Q: What does HSE06 give for Al on Si's site next to Sc on Si's site in 4H-SiC in P63mc (4H polytype, charge -1, spin 1/2, on the hexagonal site of Si and the quasi-cubic site of Si, about Cs symmetry, nucleus: C with 2 Si at 1.83 Å, 1 Al at 1.99 Å and 1 Sc at 2.14 Å, with the most spin)?
A: The carbon-13 contact hyperfine coupling is 55.5 MHz, the b(¹³C) (where A∥ = a + 2b) is 56.4 MHz, the N↑ − N↓ in the atom's Voronoi cell is 0.604 electrons, the local s-channel spin population (PAW-sphere projection) is 0.018 electrons and the p contribution to the site's PAW-sphere spin magnetisation is 0.320 electrons.

Task: estimate the PBEsol on HSE06 geometries result for a substitutional Mo dopant (MoC) in cubic diamond (C) (charge +1, spin 1/2, about C2v symmetry, nucleus: C with 4 C at 1.52 to 1.55 Å, 3.97 Å from the atom with the most spin, mean of 4 alike).
Answer: carbon-13 contact hyperfine coupling 1.84 MHz, b(¹³C) (where A∥ = a + 2b) 0.54 MHz and N↑ − N↓ in the atom's Voronoi cell 0.002 electrons